Computed values

With r²SCAN+rVV10, we obtain for monoclinic (P21/c) HfO2 with Sr on 3.12% of the cation sites and Ta on 6.25% of the cation sites (stress-free, one quasi-random Hf29Ta2SrO64 cell) a density of 10.040 g cm⁻³ and an effective polar phonon frequency ω_eff of 339 1/cm. With PBEsol on HSE06 geometries, we obtain for F on O's site next to Li on Ga's site in beta-Ga2O3 (C2/m) (charge +1, spin 1, on the Ga site with 4 O at a mean 1.84 Å and the O site with 3 Ga at a mean 1.91 Å, about Cs symmetry, nucleus: O with 2 Ga at 1.89 to 2.01 Å and 1 Li at 1.93 Å, with the most spin, mean of 2 alike) an isotropic ¹⁷O HFCC of -16.5 MHz, a uniaxial hyperfine constant b of the oxygen-17 nucleus (A∥ = a + 2b) of -47.6 MHz, an oxygen-17 quadrupole coupling constant (QCC) of -7.86 MHz and a N↑ − N↓ in the atom's Voronoi cell of 0.627 electrons. With LAK ΔSCF on r²SCAN geometries, we obtain for an Al atom (bonded to 4 O at 1.83 to 1.92 Å and 1 W at 3.22 Å; 2.0 Å from the defect's centre; 2.8 Å into the amorphous Al2O3 from the electrode's outer plane) at an O vacancy (1.4 Å outside the electrode's outer plane) in a stack of amorphous Al2O3 between W(110) electrodes with 6.2 more O per nm² (remark: atoms' shifts narrowly missed their lab check; one small model of the interface; the stack has a lower, rebuilt form; the shift's zero is unsure by a few tenths of an eV; the frozen core made Al's shifts 12% off in test molecules) an Al 2p BE shift (reference: mean peak position in defect-free amorphous Al₂O₃, 3–5.5 Å from the metal) of -1.00 eV. Calculations on the band of the bend of OH bonded to Si (mixed with the Si-O stretch of OH bonded to Si; the lower in wavenumber of 2 such; one mode per cell) at the reacting site before the step O-HfCl3* + iPrOH → O-HfCl2(OiPr)* + HCl (earlier: HfCl4 binds at O-H and loses Cl as HCl) on α-cristobalite SiO2(101) with 4.9 single silanols per nm² (1.6 nm² cell) with r²SCAN+rVV10 (remark: not checked against measurements) yield an absolute IR intensity A per cell (E-field perpendicular to the surface) of 98 km/mol. Calculations on the band of the symmetric C-H stretch of CH2 bonded to C and Ru (2 modes per cell) at the reacting site after the step Ru(dmbd)(CO)3 → Ru(dmbd)(CO)2* + CO (dmbd = 2,3-dimethylbutadiene) on β-Si₃N₄(0001) functionalized with NH₂ at 6.0/nm² and NH at 6.0/nm² (lateral cell size 1.5 nm²) with r²SCAN+rVV10 (remark: such values missed their lab check in r2SCAN+rVV10; the product may have lower forms) yield a mean harmonic wavenumber weighted by IR intensity of 3081 1/cm, a ν_anh (Morse estimate) of 2951 1/cm and a harmonic frequency with H replaced by D of 2238 1/cm. With LAK on r²SCAN geometries, we obtain for an O atom (bonded to 2 Ga and 1 Zn; 3.18 Å from the defect) at an O vacancy holding one H (charge +1; as H on metal; the missing O was bonded to 1 Ga and 2 Zn; nearest metals Zn at 2.0 Å, Ga at 2.1 Å, Zn at 2.3 Å, Ga at 2.9 Å and Ga at 3.2 Å) in Ga-Zn-O in the amorphous phase (Ga:Zn at. ratio 1:1) (remark: such values missed their lab check; a learned potential made the glass) a nuclear quadrupole coupling constant C_Q of ¹⁷O of -3.47 MHz. With r²SCAN+rVV10, we obtain for the band of the skeletal bend at C bonded to three C and Pt (the higher in wavenumber of 2 such; 2 modes per cell) at the reacting site after the step Pt(MeCp)Me3 → C9H15Pt* + H* (Pt(MeCp)Me3 dissociates at a C-H bond of the ring's methyl) on Ir(111), with a quarter layer of O in fcc hollows (2×2) (1.0 nm² cell) (remark: such values missed their lab check in r2SCAN+rVV10; the product may have lower forms) a mean harmonic wavenumber weighted by IR intensity of 653 1/cm. Calculations on Pr-doped tetragonal (P42/nmc) Hf₀.₅Zr₀.₅O₂ with Pr on 6.25% of cation sites and compensating vacancies on 1.56% of O sites (no applied stress, one SQS realization with cell contents Hf₁₅Zr₁₅Pr₂O₆₃) with r²SCAN+rVV10 (remark: the tetragonal cell is distorted, and is tetragonal only on average) yield an effective coordination number of O of 3.3 and a mean bond length around O of 2.150 angstrom. With CCSD(T)//ωB97X-D3(BJ), we obtain for the gas-phase dissociative electron attachment e⁻ + PGMEA → CH3OCH2C(CH3)OC(O)CH3 + H⁻ (parent molecule: 1-methoxy-2-propyl acetate) (remark: not checked against measurements) an Eth (thermochemical, 0 K) of 3.50 eV. Calculations on a nearest-neighbor Mn_Ga–S_N pair in wurtzite GaN (P6₃mc) (charge +1, spin 2, about Cs symmetry, nucleus: Mn with 3 N at 1.90 to 1.97 Å and 1 S at 2.34 Å, part of the defect and with the most spin) with DD-PBE0 on HSE06 geometries (remark: transition-metal guests' couplings missed their lab check; the orbital term is left out, and may be large) yield an A_iso(⁵⁵Mn) of -51.7 MHz and an axial hyperfine constant b(⁵⁵Mn) (A∥ = A_iso + 2b) of 19.7 MHz. Calculations on zinc-blende-type GaN alloyed with Zn and W at cation fractions of 6.25% and 2.08%, respectively (no applied stress, one SQS realization with cell contents Ga₄₄Zn₃WN₄₈) with LDA (remark: not checked against measurements) yield an energy relative to the wurtzite phase of -0.2 meV per formula unit. With rev-vdW-DF2, we obtain for oxygen-assisted abstraction HCOOH* + O* → HCOO* + OH* on Ru(0001) precovered with 5.9 O per nm² (simulation cell of 1.02 nm² in the surface plane) (remark: this method missed its lab check on clean surfaces' barriers) a barrier height from the separately adsorbed reactants of 0.31 eV, an Ea,rev (from separately adsorbed products) of 0.64 eV and a change in apparent activation energy relative to the clean surface, both measured from the gas phase of 0.37 eV. Calculations on As_Al in corundum (Al₂O₃) (q = +2) with PBEsol (partly with r²SCAN force constants) + T-matrix (remark: not checked against measurements; the defect's scattering is probably a little low; a charged defect's resonance can depend on the cell's size) yield a lowest resonant phonon-scattering frequency, sharp or broad, from the scattering phase shifts of 10 THz. Calculations on an O atom (bonded to 1 In and 3 Ga at 1.87 to 2.29 Å) in a-In–Ga–Zn–O with cation ratio In:Ga:Zn = 2:3:1 (pristine structure from quench run 4) with r2SCAN (remark: such values missed their lab check; a learned potential made the glass) yield a nuclear quadrupole coupling constant C_Q of ¹⁷O of 2.13 MHz and a η (EFG) of 0.89. Calculations on Y on Ge's site in α-quartz GeO2 (P3121) (charge +1, spin 1, about C1 symmetry, nucleus: Ge with 4 O at 1.72 to 1.81 Å, 4.04 Å from the atom with the most spin) with HSE06 (remark: a lower, rearranged state exists; the ground state is unsure; the isotropic part lacks core polarization) yield an a_iso(⁷³Ge) of 9.26 MHz and an anisotropic ⁷³Ge hyperfine coupling constant b (A∥ = a + 2b) of 0.22 MHz. With RPBE on r²SCAN geometries, we obtain for silver diffusion by exchange with a vacancy in Ni₃Si (Pm-3m) (substituting for Ni, as a complex with a vacant Ni site) (remark: the same calculation in r2SCAN missed its lab check; an upper bound) a diffusion activation energy at constant vacancy concentration of 0.75 eV.